Simulation summary

We ran PBEsol on MoPd<sub>4</sub> (space group I4/m) (ε<sub>biax</sub> = +3% in the (001) plane) (remark: without LO-TO splitting) and found that its highest-frequency Γ mode without LO–TO splitting is 210 1/cm.
When AlB<sub>3</sub>N<sub>4</sub> (space group P-43m) (uniaxial strain ∥ [111]: -1.5%) is calculated with PBEsol (remark: without LO-TO splitting), the highest-frequency Γ mode without LO–TO splitting is 1032 1/cm.